First-principles data

Ag3Sc2Y (P4/mmm); r²SCAN; reflectivity at 450 nm: 37 %; reflectivity at 550 nm: 37 %; reflectivity at 633 nm: 47 %; reflectivity at 650 nm: 49 %
Zn2RhZr3 (P4/mmm); r²SCAN; reflectivity at 450 nm: 45 %; reflectivity at 550 nm: 58 %; reflectivity at 633 nm: 62 %; reflectivity at 650 nm: 62 %